First-principles data

According to r2SCAN on r2SCAN+rVV10 geometries, a Si atom (in C7H20NSi, which has no bond to the surface; bonded to 3 C and N) of reacted SiMe3(NEt2) (turned into C7H20NSi (with H from the slab, with no bond to the surface)) on hydroxylated anatase TiO₂(001) at a terminal OH coverage of 4.7 nm⁻² (surface concentration Γ = 0.78 nm⁻²) (remark: the real surface's full reconstruction is left out; other products may be lower) has an atoms-in-molecules (AIM) charge on Si in the ground state of 2.83 e, an atoms-in-molecules (AIM) charge on Si with the core vacancy present and its charge counted of 1.97 e and a Bader electron gain ΔN of the adsorbate in response to core ionization (overestimates the transferred charge) of 0.07.
According to rev-vdW-DF2, the band of the Si-O stretch of OH bonded to Si (mixed with the motion of the slab's own bonds; 4 modes per cell) on 2×1-reconstructed (100) face of silicon with each row consisting of identically oriented OH–Si–Si–H dimers (in-plane cell area of 1.2 nm²) has a harmonic vibrational frequency (intensity-weighted average) of 794 cm⁻¹.
At the r2SCAN+rVV10//rev-vdW-DF2 level, an atom of hydrogen bound to the silicon-terminated (110) face of Mo₃Si already covered with 5.9 oxygen atoms per square nanometer (in-plane cell area 1.35 nm²) (remark: the same calculation in rev-vdW-DF2 missed its lab check on clean surfaces) shows a reaction energy of formation from gaseous H₂ of -0.09 eV and a change in E_ads with respect to the pristine surface (positive = less strongly bound) of 0.05 eV.
At the DFT (r2SCAN) level, C-on-O substitutional defect near the amorphous HfO₂/amorphous InGaZnO₄ heterointerface (in the amorphous InGaZnO₄, 0.9 Å away from interface 1) (remark: one site in one model; one charge is only metastable; the glass itself may hold the carrier; the same calculation in HSE06 missed its lab check) shows an E(-1/-2) − EV, with EV of amorphous InGaZnO₄ of 2.03 eV.
At the hybrid DFT (HSE06) level, a Hf atom occupying a La lattice site paired with a Zr atom occupying a La lattice site in hexagonal lanthanum(III) oxide (charge +1, spin 1/2, about Cs symmetry, nucleus: Zr with 5 O at 2.05 to 2.16 Å, part of the defect and with the most spin) (remark: this charge is never the stable one; the sign means little, as η is near 1) shows a CQ(⁹¹Zr) of 47.8 MHz and a nuclear quadrupole coupling asymmetry η of 0.99.
At the r2SCAN+rVV10 level, an N atom (in C2H6N; bonded to 2 C, and to Si of the surface) of reacted Hf(NMe2)4 (split into C6H17HfN3 (on N and Si), H (on N) and C2H6N (on Si)) on bare (10-10) β-Si₃N₄ (surface concentration Γ = 0.76 nm⁻²) (remark: other products may be lower) shows a bond distance R(N–C) of 1.46 Å, a bond length between adsorbate N and surface Si of 1.72 Å and a z − z(top heavy atom of the adsorbate-free surface) of 2.1 Å.
At the HSE06-D3//r2SCAN+rVV10 level, MgCp2 adsorbed on bare GaN(10-10) (non-dissociative adsorption, θ = 1.01 nm⁻²) (remark: not checked against measurements; partly dissociated, with a bond stretched by over 18%) shows an adsorption energy E_ads (negative = exothermic) of -3.34 eV.
At the DFT (r2SCAN) level, Sb in the Σ5 (001) twist grain boundary of FCC Cu (A = 0.64 nm² per solute) (remark: only its sign was checked against measurements) shows a Δ(2γ_int) per solute atom in the Rice-Wang model, solute at its most stable site on either fracture surface (negative = embrittling) of -1.26 eV and a change in ideal work of separation per area, solute in its most stable free-surface site on either side of -0.32 J/m2.
According to DFT (r2SCAN), F at an interstitial site in low-density amorphous InGaZnO₄, ρ = 4.75 g cm⁻³ (EF − E_CBM = 0, Δμ = 0 with respect to ½F₂) (remark: a learned potential made the glass; not checked against measurements) has a SD of E_form over sites (charge state -1) of 0.15 eV.
At the PBEsol on HSE06 geometries level, a Tc atom occupying an Al lattice site in wurtzite aluminium nitride in P6₃mc, hexagonal (charge +1, spin 1/2, about Cs symmetry, nucleus: Al with 4 N at 1.89 to 1.91 Å, 3.22 Å from the atom with the most spin) (remark: the isotropic part lacks core polarization) shows a ²⁷Al Fermi contact coupling A_iso of 12.5 MHz and a ²⁷Al anisotropic hyperfine constant b (A∥ = a + 2b) of 1.98 MHz.
According to HSE06 ΔSCF on r2SCAN+rVV10 geometries, an O atom (bonded to C and Si, and to Hf of the surface; one of 2 alike) of intact adsorbed Si(OEt)4 on fluorinated (-111) facet of m-HfO₂ (θ_F = 18.3 nm⁻²) (surface concentration Γ = 0.76 nm⁻²) (remark: its lab check passed, but had no case like this; the surface is metastable, as it has a lower form; a bond of the surface opens) has an EB(O 1s) (adsorbate-free surface E_vac = 0, calibrated to one experimental line) of 540.04 eV and an O 1s binding energy shift relative to the substrate peak of 2.10 eV.
At the RPBE//rev-vdW-DF2 level, the reaction 72/5 CuAl(s) + [Al(N(CH3)2)3]2(g) → 8/5 Cu9Al4(s) + Al4C3(s) + 6 AlN(s) + 9 CH4(g) (remark: this method missed its lab check, putting depositions too far uphill) shows a reaction energy (electronic) of -16.71 eV, a Gibbs free energy of reaction at 200 °C and 1 bar partial pressure of each gas of -22.10 eV, a Gibbs free energy of reaction at 300 °C and 1 bar partial pressure of each gas of -23.03 eV and a Gibbs free energy of reaction at 400 °C and 1 bar partial pressure of each gas of -23.96 eV.
At the DFT (r2SCAN) level, substitutional antimony on an ruthenium site in a-Ru₃₇Ta₃₇N₂₆ (unweighted average over sites) (remark: not checked against measurements; a learned potential made the glass; only 2 sites gave a value) shows a substitutional defect formation energy (bulk Sb and bulk Ru reservoirs) of 0.60 eV.
According to LAK on r2SCAN geometries, InGaZnO₄:Sc (R3m) at a doping concentration of 7.7×10²⁰ cm⁻³ (6.25% of Ga replaced) (crystalline, separate Ga and Zn layers, periodic dopants (q = 0), undoped r2SCAN cell, w/o SOC) (remark: not checked against measurements) has a number of free carriers per dopant atom in the host bands of 0.00.
According to HSE06 on r2SCAN geometries, sulfur on the carbon sublattice at the Si-core 30° Shockley partial dislocation in carborundum in F-43m, cubic (Burgers vector 1/6⟨112⟩, line along ⟨110⟩, glide plane (111), core structure: glide set, with its core atoms paired along the line, one defect per 12.3 Å of line) (remark: not checked against measurements) has a most stable charge state at the dislocation core with the Fermi level at mid-gap of 2 e, a thermodynamically stable defect charge state in bulk, midgap Fermi level of 2 e and a +2/+1 charge-state transition energy at the dislocation core, referenced to the bulk valence band edge of 2.12 eV.
According to LAK on r2SCAN geometries, a Zn atom (with a share of the trapped electrons; neighbours O at 2.08 and 2.21 Å; H at 1.69 Å; nearest metal Ga at 2.52 Å; 1.36 Å from the defect) at an O vacancy holding one H (charge -1; as H on metal; the missing O was bonded to 1 Ga and 2 Zn; nearest metals Zn at 1.4 Å, Ga at 1.6 Å, Zn at 2.3 Å, Zn at 3.2 Å and Zn at 3.3 Å) in amorphous Ga-Zn oxide (Ga:Zn = 1:2) (remark: such values missed their lab check; a learned potential made the glass; metals trap two of the electrons, and in HSE06 such forms are almost never as stable as charge +1) has a zinc-67 quadrupolar coupling C_Q of 25.3 MHz and an asymmetry parameter of the nuclear quadrupole interaction of 0.71.
According to hybrid DFT (HSE06), a missing O atom in tetragonal stannous oxide (spin-polarized, total moment 0 μB at charge state +2 and 1 μB at charge state +1) (remark: one charge is never the lowest (negative U)) has a total mass-weighted distortion ΔQ (+2/+1) of 4.39 amu^½ Å and a maximum ionic displacement between the +2 and +1 charge states of 0.23 Å.
At the r2SCAN with semicore states level, an In atom (bonded to 5 O at 2.07 to 2.49 Å) in amorphous In-Zn-O with In:Zn = 5:1 (quenched, defect-free, sample ID 6) (remark: such values missed their lab check, which had only other elements; a learned potential made the glass) shows a nuclear quadrupole interaction constant C_Q(¹¹⁵In) of 235 MHz.
According to RPBE ΔSCF on r2SCAN+rVV10 geometries, a C atom (bonded to 2 F, and to 3 Mo of the surface) of intact adsorbed CF2 on bare (110)-oriented molybdenum surface (surface concentration Γ = 0.89 nm⁻²) (remark: not checked against measurements; at best metastable, as a reacted form is lower) has a work-function-corrected C 1s binding energy shift vs. C with 2 bonded F neighbours in CF₂ vapour (Φ of the adsorbate-free surface added) of -6.83 eV.
At the binary-encounter-Bethe (BEB) theory on G0W0 levels//ωB97X-D3(BJ) level, gaseous MnO3Cl (name: chlorotrioxomanganese) (remark: not checked against measurements) shows a ⟨σ_ion v⟩ for Maxwellian electrons at kT_e = 2 eV of 9.6e-17 m³/s, a ⟨σ_ion v⟩ for Maxwellian electrons at kT_e = 3 eV of 1.1e-15 m³/s, a ⟨σ_ion v⟩ for Maxwellian electrons at kT_e = 5 eV of 9.5e-15 m³/s and a ⟨σ_ion v⟩ for Maxwellian electrons at kT_e = 10 eV of 5.9e-14 m³/s.
According to B2GP-PLYP-D3(BJ)//ωB97X-D3(BJ), gaseous S(NEt2)2 (name: bis(diethylamido)sulfur) (remark: not checked against measurements; the ion is at best metastable) has an adiabatic EA (anion relaxes to weakly associated fragments) of -0.39 eV and a vertical detachment energy of the anion (weakly bound fragments) of 1.90 eV.
According to HSE06 on r2SCAN geometries, an O atom (bonded to 3 In and 1 Ga; 3.28 Å from the defect) at an O vacancy (charge +2; the missing O was bonded to 2 In and 1 Ga; nearest metals In at 2.3 Å, Ga at 2.6 Å, In at 2.8 Å, Zn at 3.0 Å and In at 3.8 Å) in amorphous In-Ga-Zn oxide (In:Ga:Zn = 4:1:1) (remark: such values missed their lab check; a learned potential made the glass) has a ¹⁷O quadrupole coupling C_Q (eQV_zz/h) of 2.95 MHz.
At the DFT (r2SCAN) level, a silicon vacancy near the interface between SiO₂ and Si₀.₇₅Ge₀.₂₅(110) strained to the Si lattice (8.7 Å into the Si₀.₇₅Ge₀.₂₅ from interface 1, site bonded to 4 Si) (remark: one site in one model; shallow levels aren't counted; a nearby site is lower; a lower state of another sort isn't counted) shows an equilibrium charge state with EF = E_VBM of Si₀.₇₅Ge₀.₂₅ of 0.00 e and a q (EF at Si₀.₇₅Ge₀.₂₅ CBM) of -2 e.
According to ωB97M-V/SMD//B3LYP-D4, aqueous-phase Ge-O bond scission by H₃PO₄ in the SiGe oxide model cluster Ge(OH)₃-OSiH₃ (explicit solvation by 2 further H2O, 1 mol dm⁻³ etchant, by an associative mechanism) (remark: this method missed its lab check) has an activation free energy at 25 °C (largest rise from the reactants or any earlier minimum) of 39.7 kJ/mol, a log10 of the Eyring rate constant per bond (s⁻¹) at 25 °C and 1 M etchant of 5.8 and a dilute-limit log k at 25 °C (k = second-order Eyring rate constant per bond in M⁻¹ s⁻¹) of 5.8.